Calculated properties

formula	space group	case	method	remark	highest Γ-point phonon frequency [cm-1]
AuAg2Sn4	C2/m	-	GGA-PBEsol	without LO-TO splitting	148
Fe3MnLa2As4	P-4m2, No. 115	-	SevenNet-0 (machine-learned potential)	not the ground state; without LO-TO splitting	256
AlB5N4P2	P-6m2, No. 187	-	GFN1-xTB (tight binding)	without LO-TO splitting	1300
C3NH5Cl	-	sheet	HSEsol	without LO-TO splitting	3205